{"formula": "Hf3GeO8", "sg": "I-42m, #121", "xc": "r2SCAN", "ε(0)": 22}
{"formula": "BeSnF4", "sg": "P21", "xc": "r2SCAN", "ε(0)": 8}
{"formula": "Cu2ZnTiS4", "sg": "I-4, #82", "xc": "r2SCAN+rVV10", "ε(0)": 14}
{"formula": "GeSiAs2Se2", "sg": "Pnna", "xc": "r2SCAN+rVV10", "ε(0)": 10}
{"formula": "KCa4(BO3)3", "sg": "Ama2, #40", "xc": "r2SCAN", "ε(0)": 15}
{"formula": "LiIn5Te8", "sg": "P-42m, #111", "xc": "r2SCAN+rVV10", "ε(0)": 12}
{"formula": "cubic perovskite CsCaF3", "sg": "Pm-3m", "xc": "HSE06", "ε(0)": 9}
{"formula": "AgPbCl3", "sg": "R3c, #161", "xc": "r2SCAN+rVV10", "ε(0)": 16}
{"formula": "sodium trifluoroberyllate (NaBeF3)", "sg": "R-3c, #167", "xc": "r2SCAN+rVV10", "ε(0)": 5}
{"formula": "Hf(CN2)2", "sg": "C2/m", "xc": "r2SCAN", "ε(0)": 14}
{"formula": "mercuric chloride (HgCl2)", "sg": "Pnma, #62", "xc": "r2SCAN+rVV10", "ε(0)": 8, "lab value": "static permittivity 6.5 (298 K, at 1 THz)"}
{"formula": "thallium bismuth selenide (TlBiSe2)", "sg": "R-3m, #166", "xc": "r2SCAN", "ε(0)": 98}